Simulation summary

Formula; Space group; System; Method; Remark; Result
ordered Ge0.5Si0.5O2; P21/c; -; r2SCAN meta-GGA; -; formation energy -2.37 eV per atom
ordered CdSe0.125Te0.875; P3m1; As-on-Se substitution, substituted fraction x = 1/4; MACE-MPA-0 (machine-learned potential); -; substitutional energy 1.13 eV
Ga7P4As3; Cm; neutral Ga vacancy (site 6 of 7), 42-atom cell; r²SCAN+D3(BJ); doubtful: the moment doesn't fit the electron count, so bands are partly filled on this k-mesh; "M_tot per cell 1.667 Bohr magnetons; largest on-site spin moment 0.285 Bohr magnetons"
Al5P2As2Sb; R3m; (11-20) surface, 8.0 Å film; TASK; -; EA 3.81 eV
Y5P4S; -; (100) thin film, around 9 Å thick, {310} surface in the parent cubic setting; r2SCAN meta-GGA; -; E_vac − EF 3.37 eV
LaRh2CoGa4 (11-20); R-3m; 6.2 Å slab; HSE06 hybrid DFT; -; calculated electronic band gap 0.00 eV
Mg6Bi2N; Fm-3m; (111) surface, 15.6 Å film; r2SCAN meta-GGA; -; "average nearest-neighbor distance ⟨dNN⟩ 2.405 Å; slab thickness between the outermost nuclei 13.27 Å; shortest interatomic contact 2.174 Å"
Y6AsPSb4; Cmmm; -; DFT-LDA; -; cell volume per atom 25.9 Å³/atom
CrRuIrGa; -; (110) thin film, t ≈ 10 Å, outermost Cr atoms replaced with Mn; DFT (PBEsol); -; E_vac − EF 4.78 eV
KOsF6; R-3; -; HSE06 hybrid DFT; -; largest on-site spin moment 1.511 Bohr magnetons
Fe3Co4; -; (001) thin film, approximately 10 Å thick, {100} in cubic notation, with manganese replacing the outermost cobalt; HSE06 hybrid DFT; -; net magnetic moment μ 2.96 Bohr magnetons per atom
Sc4MoAl3; I4/mmm; -; PET-MAD-S 1.6 (machine-learned potential); -; bulk modulus 87 GPa
MgPt2Ga; I4/mmm; Li-on-Mg substitution, substituted fraction x = 1/8; HSE06 hybrid DFT; -; average DOS within approximately ±0.4 eV of the Fermi level 0.181 states/eV per atom
MgZr4Cu; P4/mmm; (110) surface, 8.8 Å film; r²SCAN+D3(BJ)+SOC; doubtful: the average over energy may be far from the value at the Fermi level itself, and can even change the other way; average DOS within approximately ±0.2 eV of the Fermi level 1.040 states/eV per atom
Hf2AsP; R-3m; Ta substituting for Hf, 1 in 32; r2SCAN meta-GGA; -; average DOS within approximately ±0.4 eV of the Fermi level 0.385 states/eV per atom
ScNbFeSi2; C2/m; -; r2SCAN meta-GGA; -; average DOS within approximately ±0.4 eV of the Fermi level 0.707 states/eV per atom
Cs2InCrI6; Fm-3m; -; DFT-LDA; "not the ground state; doubtful: it includes the strain energy of another functional's geometry"; formation energy -1.18 eV per atom
YAsS (010); Pnma; 3.8 Å slab; HISS; -; calculated electronic band gap 1.36 eV
ordered CdS0.5Te0.5 (010); Pmc21; 22.5 Å slab; r2SCAN meta-GGA; -; γ_surf 0.28 J/m2
Mg2La3In4; C2/m; (110) surface, 9.0 Å film; HSE06 hybrid DFT; -; E_vac − EF 3.19 eV
sodalite-type Sr4Al6O12S; -; Ge-on-Al substitution, substituted fraction x = 1/12; HSE06 hybrid DFT; doubtful: it includes the strain energy of another functional's geometry; substitutional energy 5.98 eV
CaPd4In2; -; (100) thin film, thickness ≈ 12 Å, indices referred to the ordered cell, Mg substituted for the outermost Ca; DFT (PBEsol); -; E_vac − EF 4.27 eV
Nb4VC5; C2/m; Si-on-C substitution (next to 4 Nb and 2 V), substituted fraction x = 1/15; HISS; -; average DOS within approximately ±0.4 eV of the Fermi level 0.244 states/eV per atom
MnHfSb2 (10-10); P-3m1; 3.4 Å slab; DFT (PBEsol); -; E_vac − EF 4.58 eV